DFT results

| formula | symmetry | case | functional | electron effective mass m* [m_e] |
|---|---|---|---|---|
| GeSi2N4 | Cc | - | DFT (PBEsol) | 0.49 |
| Li5PS4Cl2 | Amm2, #38 | -0.75% uniaxial strain along [010] | DFT (PBE) | 1.24 |
| NaH2As3O9 | P-1, #2 | - | DFT (PBEsol) | 0.50 |
| Ga2AlB3P6 | Amm2, #38 | - | DFT-LDA | 0.21 |